When an O atom (neighbours Ga at 1.81 Å (which has 4 O), Zn at 2.06 Å (5 O), In at 2.23 Å (6 O), In at 2.31 Å (6 O); 2.72 Å from the defect) at an O vacancy (charge +2; the missing O was bonded to 1 In, 2 Ga and 1 Zn; nearest metals Zn at 2.4 Å, Ga at 2.5 Å, In at 2.8 Å, Ga at 2.9 Å and Ga at 3.5 Å) in amorphous InGaZnO_x (In/Ga/Zn molar ratio 3/2/1) is calculated with LAK with a full core hole on r2SCAN geometries (remark: such values missed their lab check; a learned potential made the glass), the O K-edge XAS onset shift vs. the same atom in the defect-free structure is -0.10 eV and the O K-edge XAS centroid shift vs. the same atom in the defect-free structure is -0.07 eV. We ran GGA-PBEsol on amorphous-phase Ru36Al54C10 (melt-quenched) (remark: some light atoms bonded to each other; not fully relaxed; a learned potential made the glass) and found that its DOS(EF) is 0.35 states/(eV atom). When the reaction O-H* + VO(OiPr)3 → O-VO(OiPr)2* + iPrOH (first ligand exchange) on monoclinic HfO2(-111) ALD starting surface with 2.3 terminal hydroxyls and 2.3 bridging hydroxyls (OH) per nm² (1.31 nm² cell) is calculated with RPBE//r2SCAN+rVV10 (remark: not checked against measurements; includes a rearrangement after desorption), the desorption energy of the volatile product is -1.40 eV. We ran harmonic transition-state theory on optB88-vdW//rev-vdW-DF2 on N$_{2}$H$_{4}$(ads) → NH$_{2}$NH(ads) + H(ads) on Mo(110) at a C$_{6}$H$_{6}$ precoverage of 1.1 nm⁻² (supercell area of 1.75 nm²) (remark: the same calculation in rev-vdW-DF2 missed its lab check on clean surfaces' barriers) and found that its log10 of the rate constant of the forward reaction in s⁻¹ at 200 °C is 9.0, its log10 of the rate constant of the forward reaction in s⁻¹ at 300 °C is 9.7, its log10 of the rate constant of the forward reaction in s⁻¹ at 400 °C is 10.2 and its base-10 logarithm of the per-site reverse rate constant in s⁻¹ at 300 °C and unit coverages is -3.1. When the H/Pd(111) adlayer (15.1 H atoms/nm²) is calculated with BEEF-vdW on rescaled rev-vdW-DF2 geometries (remark: the same calculation in rev-vdW-DF2 missed its lab check on pure metals), the average H binding energy per atom relative to gas-phase ½ H2, negative when exothermic is -0.27 eV. We ran RPBE//rev-vdW-DF2 on CH3CHI* on I-precovered Ru(0001), 4.9 I nm⁻² (1.02 nm² cell) (remark: the same calculation in rev-vdW-DF2 missed its lab check on clean surfaces) and found that its ΔEf (vs. CH4(g), HI(g), H2(g)) is 3.06 eV and its change in E_ads with respect to the pristine surface (positive = less strongly bound) is -0.27 eV. We ran optB88-vdW//rev-vdW-DF2 on the decomposition of SiH3Br* into SiH3* and Br* over the Mo/Si-terminated (110) facet of MoSi2 in its tetragonal phase (remark: the same calculation in rev-vdW-DF2 missed its lab check; it probably has a faster way to split) and found that its activation energy (Ea) relative to the adsorbed reactant state is 0.08 eV and its apparent activation energy relative to the gas-phase reactant is -1.62 eV. We ran HSE on a Mn-for-Ga substitution paired with a vacancy on the N sublattice (Mn_Ga–V_N) in wurtzite gallium mononitride (charge -1, spin 2, about C1 symmetry, nucleus: Mn with 3 N at 2.10 to 2.14 Å, part of the defect and with the most spin) (remark: not checked against measurements; may be spin-contaminated) and found that its ⁵⁵Mn quadrupole coupling constant CQ is -31.9 MHz and its ηQ is 0.17. We ran ωB97M-V//ωB97X-D3(BJ) on an intermediate of the gas-phase oxidative addition Ru(dmbd)(CO)2 + PH3 → RuH(dmbd)(PH2)(CO)2 (singlet, with both the old and the new bonds; dmbd: 2,3-dimethylbutadiene) (remark: not checked against measurements) and found that its H − H(separated reactants) at 298 K is -71.1 kJ/mol. When B and Lu co-doped wurtzite AlN (16.7% and 16.7% of cation sites, respectively) (stress-free, one quasi-random Al32B8Lu8N48 cell) is calculated with HSE06 on r2SCAN+rVV10 geometries (remark: this method missed its lab check), the computed electronic band gap (counting any defect levels) is 4.0 eV. We ran harmonic transition-state theory on RPBE//rev-vdW-DF2 on the decomposition of the BF adsorbate to B and F adatoms on rhodium (100) and found that its log10 of the rate constant of the forward reaction in s⁻¹ at 200 °C is -6.1, its log10 of the rate constant of the forward reaction in s⁻¹ at 300 °C is -2.8, its log10 of the rate constant of the forward reaction in s⁻¹ at 400 °C is -0.5 and its base-10 logarithm of the per-site reverse rate constant in s⁻¹ at 300 °C and unit coverages is 6.5. We ran HSE on the oxygen vacancy with added nitrogen near the interface between GeO2 and (001) germanium (0.4 Å into the amorphous GeO2 from interface 1) (remark: one site in one model; one charge is only metastable; this method missed its lab check) and found that its (0/-1) charge transition level above the Ge VBM is -0.03 eV.